Computed values

Within r²SCAN-D4/SMD//B3LYP-D4, the aqueous cleavage of the Si-N bond of Si(NH2)-NH at a corner of the cage Si4(NH)6, whose other corners bear H (a cluster model of silicon nitride) by acid hydrolysis with H3O⁺ (extra explicit waters: 3, etchant: 1 M, mechanism: associative) (remark: this method missed its lab check; ωB97M-V's Si-N barriers are far below those from measured etch rates) is found to have an activation free energy at 25 °C (largest rise from the reactants or any earlier minimum) of 16.6 kJ/mol and a lg(k/s⁻¹) per bond from Eyring theory at 25 °C and c(etchant) = 1 mol/L of 9.9.
Si-H bond cleavage in Si(SiH3)(SnH3)(OH)-H (SiGeSn cluster model) by aqueous OH⁻ (3 added explicit waters, c(etchant) = 1 mol/L, associative path instead of the lowest path located) was studied in ωB97M-V/SMD//B3LYP-D4 (remark: this method missed its lab check), where its activation free energy at 25 °C (largest rise from the reactants or any earlier minimum) equals 61.1 kJ/mol.
Within PBE0-D3(BJ)/SMD//B3LYP-D4, the aqueous cleavage of the Si-N bond of Si(OH)3-NH2 (a cluster model of silicon nitride) by HF with HCl (3 further explicit waters, etchant at 1 mol/L, its parts already together, associative path) (remark: this method missed its lab check; ωB97M-V's Si-N barriers are far below those from measured etch rates) is found to have a Gibbs energy of activation at 25 °C taken as the largest increase from the reactants or any preceding minimum on or off the reaction path of 20.1 kJ/mol and a log10 of the Eyring rate constant per bond (s⁻¹) at 25 °C and 1 M preassociated etchant of 9.3.
Within LC-ωPBE-D3(BJ)/SMD//B3LYP-D4, the wet-etch step in which aqueous H2O2 breaks the Ge-O bond of the GeO2 cluster model Ge(OGeH3)(OH)2-OGeH3 while keeping its own O-O bond (extra explicit waters: 3, etchant: 1 M, mechanism: associative) (remark: this method missed its lab check; a lower path may exist) is found to have an activation free energy at 25 °C (largest rise from the reactants or any earlier minimum) of 78.9 kJ/mol and a lg(k/s⁻¹) per bond from Eyring theory at 25 °C and c(etchant) = 1 mol/L of -1.0.
the Si–N bond-breaking reaction between HF2⁻ and a cluster mimicking silicon nitride (Si(NH2)3-N(SiH3)2) under aqueous conditions (3 added explicit waters, c(etchant) = 1 mol/L, associative path instead of the lowest path located) was studied in ωB97M-V/SMD//B3LYP-D4 (remark: this method missed its lab check; ωB97M-V's Si-N barriers are far below those from measured etch rates), where its activation free energy at 25 °C (largest rise from the reactants or any earlier minimum) equals 88.2 kJ/mol.
the Si-O bond-breaking step in wet etching of low-k OSG (modeled by the Si(CH3)(OH)2-OSi(OH)3 cluster) by aqueous F⁻ (extra explicit waters: 3, etchant: 1 M, mechanism: associative) was studied in r²SCAN-D4/SMD//B3LYP-D4 (remark: this method missed its lab check), where its activation free energy at 25 °C (largest rise from the reactants or any earlier minimum) equals 63.4 kJ/mol and its lg(k/s⁻¹) per bond from Eyring theory at 25 °C and c(etchant) = 1 mol/L equals 1.7.
Within ωB97M-V/SMD//B3LYP-D4, the Si(NHSiH3)2(OH)-NHSiH3 + NH3 reaction in water (Si–N bond breaking, silicon nitride cluster model) (3 added explicit waters, c(etchant) = 1 mol/L, associative path instead of the lowest path located) (remark: this method missed its lab check; ωB97M-V's Si-N barriers are far below those from measured etch rates) is found to have an activation free energy at 25 °C (largest rise from the reactants or any earlier minimum) of 100.4 kJ/mol.
the aqueous cleavage of the Si-Si bond of SiH2(OH)-SiH2BH3⁻ (a cluster model of boron-doped silicon) by F⁻ (extra explicit waters: 3, etchant: 1 M, mechanism: associative) was studied in ωB97M-V/SMD//B3LYP-D4 (remark: this method missed its lab check; continuum solvation is poor at so high a charge), where its activation free energy at 25 °C (largest rise from the reactants or any earlier minimum) equals 126.2 kJ/mol, its lg(k/s⁻¹) per bond from Eyring theory at 25 °C and c(etchant) = 1 mol/L equals -9.3 and its log10 of the bimolecular Eyring rate constant per bond (L mol⁻¹ s⁻¹, 25 °C, dilute limit) equals -9.3.
Within ωB97M-V/SMD//B3LYP-D4, the Si–C bond-breaking reaction of Si(OH)3-CH2SiH3 (a cluster modeling SiC or SiCO) with F⁻ in water (1 further explicit water, etchant at 1 mol/L, associative path) (remark: this method missed its lab check; B3LYP-D4 and ωB97M-V disagree, so the saddle may be misplaced; with so few waters the separated reactants lie too high, so the etchant seems too reactive) is found to have an activation free energy at 25 °C (largest rise from the reactants or any earlier minimum) of 103.5 kJ/mol, a lg(k/s⁻¹) per bond from Eyring theory at 25 °C and c(etchant) = 1 mol/L of -5.3 and a log10 of the bimolecular Eyring rate constant per bond (L mol⁻¹ s⁻¹, 25 °C, dilute limit) of -3.4.
Within r²SCAN-D4/SMD//B3LYP-D4, the aqueous cleavage of the In-O bond of In(OH)2(H2O)-OZn(OH)(H2O)2 (a cluster model of an oxide of In, Ga, Zn or Sn, such as IGZO or ITO) by HF2⁻ (3 added explicit waters, c(etchant) = 1 mol/L, via initial addition of the new group to the metal) (remark: this method missed its lab check; the metal has fewer neighbors than in many solids, so may react far more easily than its film; the metal may hold too few waters; ωB97M-V's barriers on metals are below measured ones; forms with a further bridge, which can be much lower, were left out) is found to have an activation free energy at 25 °C (largest rise from the reactants or any earlier minimum) of 32.5 kJ/mol and a lg(k/s⁻¹) per bond from Eyring theory at 25 °C and c(etchant) = 1 mol/L of 7.1.
Within LC-ωPBE-D3(BJ)/SMD//B3LYP-D4, the breaking of the Si–N bond by two molecules of aqueous HF in a Si(OH)3-NH2 cluster representing silicon nitride (associative reaction path, 1 M etchant as a preformed complex, 3 added explicit waters) (remark: this method missed its lab check; ωB97M-V's Si-N barriers are far below those from measured etch rates) is found to have an activation free energy at 25 °C (largest rise from the reactants or any earlier minimum) of 22.0 kJ/mol and a log10 of the Eyring rate constant per bond (s⁻¹) at 25 °C and 1 M preassociated etchant of 8.9.
Within DLPNO-CCSD(T)/CBS//B3LYP-D4 plus ωB97M-V/SMD solvation, the aqueous cleavage of the Si-O bond of Si(OH)3-OC2H5 (a cluster model of deposited SiO2) by F⁻ (3 further explicit waters, etchant at 1 mol/L, associative path) (remark: this method missed its lab check) is found to have an activation free energy at 25 °C (largest rise from the reactants or any earlier minimum) of 77.8 kJ/mol and a lg(k/s⁻¹) per bond from Eyring theory at 25 °C and c(etchant) = 1 mol/L of -0.8.
the GeH(GeH3)(OH)–H + HF reaction in water (Ge–H cleavage, germanium cluster model) (direct mechanism with no adduct intermediate, 3 additional explicit waters, etchant concentration 1 mol/L) was studied in LC-ωPBE-D3(BJ)/SMD//B3LYP-D4 (remark: this method missed its lab check; ωB97M-V's barriers for Ge and SiGe are far above those from measured etch rates), where its activation free energy at 25 °C (largest rise from the reactants or any earlier minimum) equals 127.5 kJ/mol and its lg(k/s⁻¹) per bond from Eyring theory at 25 °C and c(etchant) = 1 mol/L equals -9.5.
the Si–N bond-breaking reaction between NH2O⁻ and a cluster mimicking silicon nitride (Si(NHSiH3)3-NH2) under aqueous conditions (extra explicit waters: 3, etchant: 1 M, mechanism: associative) was studied in LC-ωPBE-D3(BJ)/SMD//B3LYP-D4 (remark: this method missed its lab check; a lower path may exist; ωB97M-V's Si-N barriers are far below those from measured etch rates), where its activation free energy at 25 °C (largest rise from the reactants or any earlier minimum) equals 70.2 kJ/mol and its lg(k/s⁻¹) per bond from Eyring theory at 25 °C and c(etchant) = 1 mol/L equals 0.5.
acid attack by aqueous H3O⁺ on the silicon nitride model cluster Si(NH2)2F-NHSiH3 with hydrolysis of its Si–N bond (extra explicit waters: 4, etchant: 1 M, mechanism: associative) was studied in ωB97M-V/C-PCM//B3LYP-D4 (remark: this method missed its lab check; probably overstates the barrier, as another protonated group would leave first; ωB97M-V's Si-N barriers are far below those from measured etch rates), where its activation free energy at 25 °C (largest rise from the reactants or any earlier minimum) equals 27.0 kJ/mol and its lg(k/s⁻¹) per bond from Eyring theory at 25 °C and c(etchant) = 1 mol/L equals 8.1.
the aqueous cleavage of the Si-N bond of Si(NH2)3-NH2 (a cluster model of silicon nitride) by water (helped by HF) (3 further explicit waters, etchant at 1 mol/L, associative path) was studied in PBE0-D3(BJ)/SMD//B3LYP-D4 (remark: this method missed its lab check; ωB97M-V's Si-N barriers are far below those from measured etch rates), where its Gibbs energy of activation at 25 °C taken as the largest increase from the reactants or any preceding minimum on or off the reaction path equals 64.8 kJ/mol and its lg(k/s⁻¹) per bond from Eyring theory at 25 °C and c(etchant) = 1 mol/L equals 1.4.
Within PBE0-D3(BJ)/SMD//B3LYP-D4, the aqueous cleavage of the Si-O bond of Si(OSi(OH)3)(OH)2-OSi(OH)3 (a cluster model of SiO2) by water (in pure water, 3 extra waters treated explicitly, associative pathway other than the most favorable one found) (remark: this method missed its lab check) is found to have an activation free energy at 25 °C (largest rise from the reactants or any earlier minimum) of 87.1 kJ/mol.
the aqueous cleavage of the Si-O bond of Si(OH)2-O in the ring Si(OH)2O(SiH2O)4 (a cluster model of SiO2) by water (helped by H3PO4) (3 further explicit waters, etchant at 1 mol/L, an alternative to the lowest path found, associative path) was studied in r²SCAN-D4/SMD//B3LYP-D4 (remark: this method missed its lab check), where its activation free energy at 25 °C (largest rise from the reactants or any earlier minimum) equals 76.5 kJ/mol.
Within LC-ωPBE-D3(BJ)/SMD//B3LYP-D4, Si–N bond scission by aqueous HF/CH3COOH in the SiN_x model cluster Si(NHSiH3)3-NH2 (associative reaction path, 1 M etchant as a preformed complex, 3 added explicit waters) (remark: this method missed its lab check; ωB97M-V's Si-N barriers are far below those from measured etch rates) is found to have an activation free energy at 25 °C (largest rise from the reactants or any earlier minimum) of 29.0 kJ/mol and a log10 of the Eyring rate constant per bond (s⁻¹) at 25 °C and 1 M preassociated etchant of 7.7.
the aqueous cleavage of the Si-Br bond of Si(SiH3)3-Br (a cluster model of silicon after a halogen's etch) by water (helped by NH4⁺) (extra explicit waters: 3, etchant: 1 M, mechanism: associative) was studied in ωB97M-V/C-PCM//B3LYP-D4 (remark: this method missed its lab check), where its activation free energy at 25 °C (largest rise from the reactants or any earlier minimum) equals 40.8 kJ/mol and its lg(k/s⁻¹) per bond from Eyring theory at 25 °C and c(etchant) = 1 mol/L equals 5.6.
aqueous-phase rupture of the Ge–O linkage in Ge(OH)3-OSiH3, a cluster mimicking the oxide on SiGe, by the H2PO4⁻ anion (3 added explicit waters, c(etchant) = 1 mol/L, associative path instead of the lowest path located) was studied in ωB97M-V/SMD//B3LYP-D4 (remark: this method missed its lab check), where its activation free energy at 25 °C (largest rise from the reactants or any earlier minimum) equals 35.2 kJ/mol.
the aqueous etch step in which water, assisted by NH3, cleaves the Si-Si bond of the Si cluster model Si(SiH3)F2-SiH3 (3 added explicit waters, c(etchant) = 1 mol/L, associative path instead of the lowest path located) was studied in LC-ωPBE-D3(BJ)/SMD//B3LYP-D4 (remark: this method missed its lab check), where its activation free energy at 25 °C (largest rise from the reactants or any earlier minimum) equals 65.0 kJ/mol.
Within r²SCAN-D4/SMD//B3LYP-D4, the Si–O bond-breaking reaction of the HF2⁻ anion with the tin silicate cluster Si(OH)3-OSn(OH)3 in water (extra explicit waters: 3, etchant: 1 M, mechanism: associative) (remark: this method missed its lab check; the metal has fewer neighbors than in many solids, so may react far more easily than its film; the metal may hold too few waters; forms with a further bridge, which can be much lower, were left out) is found to have an activation free energy at 25 °C (largest rise from the reactants or any earlier minimum) of 47.6 kJ/mol and a lg(k/s⁻¹) per bond from Eyring theory at 25 °C and c(etchant) = 1 mol/L of 4.4.
the aqueous cleavage of the Si-F bond of Si(OH)F2-F by OH⁻ (3 further explicit waters, etchant at 1 mol/L, an alternative to the lowest path found, associative path) was studied in ωB97M-V/SMD//B3LYP-D4 (remark: this method missed its lab check), where its activation free energy at 25 °C (largest rise from the reactants or any earlier minimum) equals 52.6 kJ/mol.
Within LC-ωPBE-D3(BJ)/SMD//B3LYP-D4, the Si–N bond-breaking reaction between HF2⁻ and a cluster mimicking silicon nitride (Si(NH2)2(OH)-NHSiH3) under aqueous conditions (extra explicit waters: 3, etchant: 1 M, mechanism: associative) (remark: this method missed its lab check; probably overstates the barrier, as another protonated group would leave first; ωB97M-V's Si-N barriers are far below those from measured etch rates) is found to have an activation free energy at 25 °C (largest rise from the reactants or any earlier minimum) of 79.5 kJ/mol and a lg(k/s⁻¹) per bond from Eyring theory at 25 °C and c(etchant) = 1 mol/L of -1.1.
Within PBE0-D3(BJ)/SMD//B3LYP-D4, the Si-N bond-breaking reaction in wet etching of silicon nitride by aqueous HF plus H3O⁺ (cluster model Si(NH2)F2-NH2) (3 additional explicit water molecules, 1 M preassociated etchant, alternative associative pathway, not the lowest path found) (remark: this method missed its lab check; rough, as a constrained structure stands in for a saddle; ωB97M-V's Si-N barriers are far below those from measured etch rates) is found to have an activation free energy at 25 °C (largest rise from the reactants or any earlier minimum) of 74.0 kJ/mol.
Within r²SCAN-D4/SMD//B3LYP-D4, the aqueous cleavage of the Si-N bond of SiF-NH at a corner of the cage Si4(NH)6, whose other corners bear H (a cluster model of silicon nitride) by acid hydrolysis with H3O⁺ (3 further explicit waters, etchant at 1 mol/L, associative path) (remark: this method missed its lab check; ωB97M-V's Si-N barriers are far below those from measured etch rates) is found to have an activation free energy at 25 °C (largest rise from the reactants or any earlier minimum) of 13.2 kJ/mol and a lg(k/s⁻¹) per bond from Eyring theory at 25 °C and c(etchant) = 1 mol/L of 10.5.
Si–C bond cleavage by HF in the low-k organosilicate cluster model Si(OH)F2-CH3 in aqueous solution (extra explicit waters: 3, etchant: 1 M, mechanism: associative) was studied in PBE0-D3(BJ)/SMD//B3LYP-D4 (remark: this method missed its lab check), where its activation free energy at 25 °C (largest rise from the reactants or any earlier minimum) equals 145.3 kJ/mol and its lg(k/s⁻¹) per bond from Eyring theory at 25 °C and c(etchant) = 1 mol/L equals -12.7.
Within PBE0-D3(BJ)/SMD//B3LYP-D4, aqueous-phase H3O⁺-mediated hydrolysis of the Si–O linkage in phosphosilicate glass modeled as the Si(OH)3-OPO(OH)2 cluster (extra explicit waters: 3, etchant: 1 M, mechanism: associative) (remark: this method missed its lab check; probably too high, as the hydronium must stay beside the bond) is found to have an activation free energy at 25 °C (largest rise from the reactants or any earlier minimum) of 52.8 kJ/mol and a lg(k/s⁻¹) per bond from Eyring theory at 25 °C and c(etchant) = 1 mol/L of 3.5.
rupture of the Si–O bond of Si(OH)2F-OSiH3 (a molecular model of SiO2) by H2PO4⁻-assisted water attack in aqueous medium (extra explicit waters: 3, etchant: 1 M, mechanism: associative) was studied in ωB97M-V/C-PCM//B3LYP-D4 (remark: this method missed its lab check), where its activation free energy at 25 °C (largest rise from the reactants or any earlier minimum) equals 54.9 kJ/mol and its lg(k/s⁻¹) per bond from Eyring theory at 25 °C and c(etchant) = 1 mol/L equals 3.2.
aqueous-phase Si-N cleavage by HF + H3PO4 in Si(NH2)2F-NHSiH3 (SiN cluster model) (associative reaction path, 1 M etchant as a preformed complex, 3 added explicit waters) was studied in ωB97M-V/C-PCM//B3LYP-D4 (remark: this method missed its lab check; probably overstates the barrier, as another protonated group would leave first; ωB97M-V's Si-N barriers are far below those from measured etch rates), where its activation free energy at 25 °C (largest rise from the reactants or any earlier minimum) equals 35.0 kJ/mol and its log10 of the Eyring rate constant per bond (s⁻¹) at 25 °C and 1 M preassociated etchant equals 6.7.
the aqueous cleavage of the Zr-O bond of ZrF3-OZr(OH)3 (a cluster model of ZrO2) by HF (3 further explicit waters, etchant at 1 mol/L, an alternative to the lowest path found, a path on which the metal first binds the new group) was studied in LC-ωPBE-D3(BJ)/SMD//B3LYP-D4 (remark: this method missed its lab check; the metal has fewer neighbors than in many solids, so may react far more easily than its film; the metal may hold too few waters; ωB97M-V's barriers on metals are below measured ones; forms with a further bridge, which can be much lower, were left out), where its activation free energy at 25 °C (largest rise from the reactants or any earlier minimum) equals 59.6 kJ/mol.